- glassy Ti9.6Nb8.6Zr7.7Si6.1O68.1: r2SCAN+rVV10 (remark: a learned potential made the glass) mean Born charge (Nb) 5.99 e, mean Born charge (O) -2.41 e, mean Born charge (Si) 3.94 e, mean Born charge (Ti) 4.89 e, mean Born charge (Zr) 5.46 e
- glassy Zr20.3Pb19.5O60.2: r2SCAN+rVV10 (remark: a learned potential made the glass; this method failed its lab check; its conductivities tend to be low) Allen-Feldman thermal conductivity (100 K) 0.262 W/(m K), Allen-Feldman thermal conductivity (150 K) 0.363 W/(m K), Allen-Feldman thermal conductivity (200 K) 0.436 W/(m K), Allen-Feldman thermal conductivity (250 K) 0.487 W/(m K), Allen-Feldman thermal conductivity (400 K) 0.564 W/(m K), Allen-Feldman thermal conductivity (500 K) 0.587 W/(m K)
- glassy GeSbSe (atomic ratio Ge:Sb:Se = 35:8:57): r2SCAN+rVV10 (remark: a learned potential made the glass; its conductivities tend to be high) Cahill-Pohl minimum thermal conductivity at 300 K 0.29 W/(m K), Cahill-Pohl minimum thermal conductivity at high temperature 0.30 W/(m K), longitudinal speed of sound 2.40 km/s, transverse speed of sound 1.30 km/s
- glassy Si20.8Ca5.7Ti5.4B3.9O64.1: r2SCAN+rVV10 (remark: a learned potential made the glass; the cells have voids) harmonic heat capacity (500 K) 0.935 J/(g K), harmonic heat capacity (600 K) 0.991 J/(g K)
- glassy Zr28Ti5.3O66.7: r2SCAN+rVV10 (remark: a learned potential made the glass) mean Born charge (O) -2.60 e, mean Born charge (Ti) 4.95 e, mean Born charge (Zr) 5.24 e
- amorphous Sb19Se47S34: r2SCAN+rVV10 (remark: a learned potential made the glass; this method failed its lab check; its conductivities tend to be low) Allen-Feldman thermal conductivity (600 K) 0.141 W/(m K)
- glassy Ta14.4Si7.8Al6.2Sc4.2O67.3: DFT-r2SCAN (remark: a learned potential made the glass) formation energy -3.053 eV/atom
- glassy Si25Ti8.3O66.7: r2SCAN+rVV10 (remark: a learned potential made the glass) density 2.436 g/cm³, Young's modulus 63.291 GPa, mean coordination of the cations 4.115, mean bond length 1.676 Å, formation energy -3.027 eV/atom
- amorphous As9S85Se6: DFT-r2SCAN (remark: a learned potential made the glass) static dielectric constant 5.218
- melt-quenched amorphous WYZrAl (atomic ratio W:Y:Zr:Al = 51:20:17:12): DFT-r2SCAN (remark: a learned potential made the glass; this method failed its lab check) total thermal conductivity (600 K) 8.74 W/(m K)
- glassy Zn23.1Ge7.7W7.7O61.5: r2SCAN+rVV10 (remark: a learned potential made the glass) harmonic heat capacity (500 K) 0.495 J/(g K), harmonic heat capacity (600 K) 0.512 J/(g K)
- glassy Ge17Ti16.3O66.7: r2SCAN+rVV10 (remark: a learned potential made the glass; this method failed its lab check; its conductivities tend to be low) Allen-Feldman thermal conductivity (100 K) 0.425 W/(m K), Allen-Feldman thermal conductivity (150 K) 0.573 W/(m K), Allen-Feldman thermal conductivity (200 K) 0.674 W/(m K), Allen-Feldman thermal conductivity (250 K) 0.747 W/(m K), Allen-Feldman thermal conductivity (400 K) 0.873 W/(m K), Allen-Feldman thermal conductivity (500 K) 0.916 W/(m K)
- glassy In25.5Ge8.6Zn5.1O60.7: r2SCAN+rVV10 (remark: a learned potential made the glass) electronic dielectric constant 4.13, static dielectric constant 13.6
- glassy In2O3, chlorine in an interstitial position: DFT-HSE06 (remark: this method missed its lab check; a learned potential made the glass; often inside a band) standard deviation over sites of the vertical level above valence band (charge 0 to -1) 0.24 eV
- glassy InGeSbSe (atomic ratio In:Ge:Sb:Se = 20:6:21:53): r2SCAN+rVV10 (remark: a learned potential made the glass) electronic dielectric constant 11.8, static dielectric constant 32.0
- glassy Si–Ca–O–N (29.6 at.% Si, 12.1 at.% Ca, 32.7 at.% O and 25.7 at.% N): DFT-r2SCAN (remark: a learned potential made the glass) static dielectric constant 8.697
- glassy Si–Sr–O–N (31.1 at.% Si, 6.4 at.% Sr, 50.7 at.% O and 11.9 at.% N): a learned potential density 2.842 g/cm³, number density 71.095 atoms/nm³, mean coordination of the cations 4.482
- glassy C:H (65 at.% C and 35 at.% H, mass density 1.858 g cm⁻³): r2SCAN+rVV10 (remark: a learned potential made the glass) pressure 4.2 GPa
- glassy Ta23.5La7O69.4: r2SCAN+rVV10 (remark: a learned potential made the glass) electronic dielectric constant 4.13, static dielectric constant 20.9
- melt-quenched amorphous FeTiP (atomic ratio Fe:Ti:P = 69:14:17): DFT-r2SCAN (remark: a learned potential made the glass; some cells are partly ordered) density 6.69 g/cm³
- amorphous Ge36Sb32S32: r2SCAN+rVV10 (remark: a learned potential made the glass) density 4.667 g/cm³, Young's modulus 36.664 GPa, mean coordination 3.083, mean bond length 2.539 Å, formation energy -0.037 eV/atom
- glassy Ta12.2Ti10.3Zr8.8O68.7: r2SCAN+rVV10 (remark: a learned potential made the glass; this method failed its lab check; its conductivities tend to be low) Allen-Feldman thermal conductivity (100 K) 0.414 W/(m K), Allen-Feldman thermal conductivity (150 K) 0.587 W/(m K), Allen-Feldman thermal conductivity (200 K) 0.716 W/(m K), Allen-Feldman thermal conductivity (250 K) 0.811 W/(m K), Allen-Feldman thermal conductivity (400 K) 0.970 W/(m K), Allen-Feldman thermal conductivity (500 K) 1.02 W/(m K)
- glassy Ta2O5, substitutional selenium impurity at the tantalum site: DFT-HSE06 (remark: this method missed its lab check; a learned potential made the glass) standard deviation over sites of the vertical level above valence band (charge 0 to +1) 0.46 eV, standard deviation over sites of the vertical level above valence band (charge 0 to -1) 0.41 eV, standard deviation over sites of the vertical level above valence band (charge -1 to 0) 0.19 eV
- glassy HfO2, substitutional bismuth impurity at the hafnium site, mean across sites: DFT-HSE06 (remark: this method failed its lab check; a learned potential made the glass) transition level above valence band (+1/-1) 1.65 eV, transition level below conduction band (+1/-1) 3.97 eV